Calculated properties

the gas-phase reaction Al(C2H5)2Cp → Al(C2H5)2 + Cp | a collision-limit estimate on ωB97M-V//PBE0-D3(BJ) with Lindemann falloff (remark: not checked against measurements) | upper bound on the rate constant as log10(k/s⁻¹), 300 °C, 100 Pa N2: -11.9
a free-standing (010) film of 2 cation layers cut from non-polar orthorhombic (Pbcn) HfO2, indexed on a 4.9 × 5.7 × 5.2 Å cell, bare | r2SCAN+rVV10 (remark: not checked against measurements; the k-mesh can miss a band edge) | average bulk-based EA of the two surfaces: 2.49 eV
amorphous In-Ga-Zn oxide (In:Ga:Zn = 1:1:2), O atom (bonded to 1 In, 1 Ga and 2 Zn; to 1 Ga and 2 Zn without the defect; 3.09 Å from the defect) at an O vacancy holding one H (charge +1; as H on metal; the missing O was bonded to 1 In and 2 Zn; nearest metals Zn at 1.8 Å, In at 2.0 Å, Zn at 2.8 Å, Zn at 2.9 Å and Zn at 3.0 Å) | LAK on r2SCAN geometries (remark: such values missed their lab check; a learned potential made the glass) | ¹⁷O NMR quadrupolar coupling parameter C_Q: 2.75 MHz
MnCl2(10-14) facet, reaction Mn(hfac)* + Cl* → Mn vacancy + MnCl(hfac)(g) at a top Mn atom (originally bonded to 5 Cl), in-plane supercell area: 1.58 nm2 | RPBE//r2SCAN+rVV10 (remark: not checked against measurements) | energy to desorb the etch product: 0.18 eV